Calculated properties

gas-phase ion-pair formation e⁻ + BMe2(Me-amd) → BMe(Me-amd)⁺ + CH3⁻ + e⁻, Me-amd: N,N'-dimethylacetamidinato; PBE0-D3(BJ)//ωB97X-D3(BJ) (remark: not checked against measurements); thermodynamic threshold (T = 0 K) 8.52 eV
Cr(CO)4⁻ formation from gaseous Cr(CO)4(PH3) by electron-induced dipolar dissociation with loss of PH3⁺; ωB97M-V//ωB97X-D3(BJ) (remark: not checked against measurements); thermodynamic threshold (T = 0 K) 9.61 eV
gas-phase dissociative electron attachment e⁻ + NiCpF → NiF⁻ + Cp; CCSD(T)//ωB97X-D3(BJ) (remark: not checked against measurements; a ground state's spin is unsure; an electronic state is unsure); thermodynamic threshold (T = 0 K) 2.63 eV
the gas-phase dissociative ionization e⁻ + Cr(CO)4(PH3) → Cr(CO)3(PH3) + CO⁺ + 2 e⁻; B2GP-PLYP-D3(BJ)//ωB97X-D3(BJ) (remark: not checked against measurements); thermodynamic threshold (T = 0 K) 15.92 eV
gas-phase dissociative ionization e⁻ + Si(OMe)3(dmp) → Si(OMe)2(dmp)⁺ + OCH3 + 2 e⁻, dmp: 3-dimethylaminopropyl; r²SCAN-D4//ωB97X-D3(BJ) (remark: not checked against measurements); thermodynamic threshold (T = 0 K) 8.53 eV
gas-phase dissociative ionization e⁻ + Hf(NMe2)3(SMe) → Hf(NMe2)3 + SMe⁺ (rearranged) + 2 e⁻; PBE0-D3(BJ)//ωB97X-D3(BJ) (remark: not checked against measurements); thermodynamic threshold (T = 0 K) 12.02 eV
appearance of Cl⁺ from gaseous SnCl4(PH3) under electron impact (co-products: SnCl3(PH3) + 2 e⁻); CCSD(T)//ωB97X-D3(BJ) (remark: not checked against measurements); thermodynamic threshold (T = 0 K) 16.40 eV
gas-phase dissociative electron attachment e⁻ + ScCl3(OMe2) → ScCl2(OMe2)⁻ (as loosely held pieces) + Cl; CCSD(T)//ωB97X-D3(BJ) (remark: not checked against measurements; spin-contaminated); thermodynamic threshold (T = 0 K) 5.17 eV